First-principles data

Task: estimate the r2SCAN with HSE06 band edges result for antisite Ga on the Y sublattice in Y4Ga2O9 in P21/c, #14 (site 4e at 0.27 0.1 0.8) (remark: further charges may be stable).
Answer: trap level E_t − E_v (0/+1) 1.11 eV and trap depth E_c − E_t (0/+1) 4.23 eV

Q: What does HSE06 give for Fe on Hf's site in Hf2ON2 in P1 (site 1a at 0.04 0.25 0.78)?
A: The trap level E_t − E_v (-1/0) is 0.62 eV, the trap depth E_c − E_t (-1/0) is 2.54 eV, the trap level E_t − E_v (-2/-1) is 1.77 eV and the trap depth E_c − E_t (-2/-1) is 1.39 eV.

Q: What does PBE0 give for substitutional C on the O site in hexagonal La2O3 in P-3m1, #164 (remark: the host may rearrange around C_O(+2))?
A: The trap level E_t − E_v (0/+2) is 3.37 eV.

Task: estimate the r2SCAN result for substitutional Zr on the Hf site in o-HfO2 in Pca21, #29.
Answer: trap level E_t − E_v (-1/0) 4.81 eV